We ran DFT-PBEsol on a (110) slab of Bi1 Co1 Cu1 In1 [Pmc2₁, no. 26] (9.7 Å thin film) and found that its mean distance to the nearest neighbour is 2.546 Å, its distance between the film's outermost nuclei is 8.882 Å and its shortest distance between two atoms is 2.465 Å.
When a slab model of the (101̄0) surface of Fe1 Pt2 (thickness ~15 Å, Os replacing the outermost Fe atoms) is calculated with DFT-PBEsol, the mean distance to the nearest neighbour is 2.517 Å, the height between the outermost atoms is 13.63 Å and the distance from a replaced site to the nearest atom of the rest of the film is 2.437 Å.
We ran DFT-PBEsol on a (110) slab of Fe4 Ni1 Pt1 [Pmmm, no. 47] (8.3 Å thin film) and found that its mean distance to the nearest neighbour is 2.460 Å, its distance between the film's outermost nuclei is 6.336 Å and its shortest distance between two atoms is 2.410 Å.
When a (100) slab of Cu4 Pt5 [I4/mmm, no. 139] (8.1 Å thin film) is calculated with DFT-r2SCAN, the mean distance to the nearest neighbour is 2.571 Å, the distance between the film's outermost nuclei is 6.571 Å and the shortest distance between two atoms is 2.542 Å.
We ran DFT-HSE06 on a (110) slab of scandium orthoniobate [C2/m, no. 12] (7.4 Å thin film) and found that its mean distance to the nearest neighbour is 1.895 Å, its distance between the film's outermost nuclei is 6.509 Å and its shortest distance between two atoms is 1.818 Å.
When the (010) surface of In2AlNP2 [Imm2] (9.8 Å film) is calculated with DFT-r2SCAN, the mean distance to the nearest neighbour is 2.253 Å, the distance between the film's outermost nuclei is 8.622 Å and the shortest distance between two atoms is 1.933 Å.
We ran DFT-PBEsol on a (110) slab of Al1 Cr1 Fe2 [P4/mmm, no. 123] (5.9 Å thin film) (remark: doubtful) and found that its mean distance to the nearest neighbour is 2.358 Å, its distance between the film's outermost nuclei is 4.393 Å and its shortest distance between two atoms is 2.281 Å.
When a (010) slab of Ga2 In1 P2 Sb1 [Imm2, no. 44] (8.2 Å thin film) is calculated with DFT-HSE06, the mean distance to the nearest neighbour is 2.451 Å, the distance between the film's outermost nuclei is 6.850 Å and the shortest distance between two atoms is 2.342 Å.
When a slab model of the (112̄0) surface of Ca1 Ga1 Rh1 Sr1 (~11 Å thick, indexed on the ordered crystal's axes, outermost Ga replaced by In) is calculated with DFT-PBEsol, the mean distance to the nearest neighbour is 2.698 Å, the height between the outermost atoms is 9.297 Å and the distance from a replaced site to the nearest atom of the rest of the film is 2.594 Å.
We ran DFT-r2SCAN on a (101̄0) slab of Co2 Ga2 Ge1 [P3̄m1, no. 164] (10.2 Å thin film) and found that its mean distance to the nearest neighbour is 2.371 Å, its distance between the film's outermost nuclei is 9.097 Å and its shortest distance between two atoms is 2.271 Å.
We ran DFT-PBEsol on a slab model of the (100) surface of Ge1 O1 Sc1 (~7 Å thick, indexed on the ordered crystal's axes, outermost Sc replaced by Bi) and found that its mean distance to the nearest neighbour is 2.106 Å, its height between the outermost atoms is 6.292 Å and its distance from a replaced site to the nearest atom of the rest of the film is 2.238 Å.
When a (101) slab of Cr2 La3 N6 [I4/mmm, no. 139] (11.2 Å thin film) is calculated with DFT-PBEsol, the mean distance to the nearest neighbour is 2.030 Å, the distance between the film's outermost nuclei is 10.79 Å and the shortest distance between two atoms is 1.672 Å.